DFT-PBEsol run on hafnium zirconium antimonide (HfZr3Sb2) (space group P1) (remark: doubtful: differences from other cells or methods may come from unequal k-meshes, smearings or other settings) finished: largest normal-mode wavenumber at the simulation cell's Brillouin-zone center = 264.1 cm-1
hybrid DFT (HSE06) run on ZnGa2SeS3 (space group Cm) finished: largest normal-mode wavenumber at the simulation cell's Brillouin-zone center = 353.9 cm-1, mixing enthalpy with respect to I-42m ZnGa2Se4 and I-42m ZnGa2S4 = 4.157 meV atom⁻¹
DFT-PBEsol run on Mn3ZnS2Te2 (space group Pm), sheared by +3.6% between the [001] and [010] axes finished: largest normal-mode wavenumber at the simulation cell's Brillouin-zone center = 337.8 cm-1, maximum site-projected spin moment = 4.010 Bohr magnetons, ΔE vs. the undeformed cell = 0.632 meV atom⁻¹, shear stress = 0.254 GPa
DFT-PBEsol run on lead titanate (space group Pnma), in the CaTiO3 lattice finished: largest normal-mode wavenumber at the simulation cell's Brillouin-zone center = 900.4 cm-1
MACE-MPA-0 (machine-learned potential) run on BaBiO2I (space group Cmcm) finished: largest normal-mode wavenumber at the simulation cell's Brillouin-zone center = 501.9 cm-1
HSE06+D3(BJ) run on Al4Se3SH4 (space group P1) finished: largest normal-mode wavenumber at the simulation cell's Brillouin-zone center = 4313 cm-1
r2SCAN+D3(BJ) run on Bi2Se2IBr (space group Pm) finished: largest normal-mode wavenumber at the simulation cell's Brillouin-zone center = 180.0 cm-1, mixing enthalpy with respect to P21/m BiSeI and P21/m BiSeBr = 0.351 meV atom⁻¹
Stillinger-Weber (force field) run on Zn3HgS4 (space group P-43m) finished: largest normal-mode wavenumber at the simulation cell's Brillouin-zone center = 459.9 cm-1